DFT results

Crystal	Symmetry	Method	Result
barium iodate	Pbcn	r²SCAN+rVV10	net magnetic moment 0.0 μB per atom
CuTeCl5	P4/n	r²SCAN's bands fitted to HSE06's (with spin-orbit coupling)	band gap of the bands used, in HSE06 with spin-orbit coupling 1.31 eV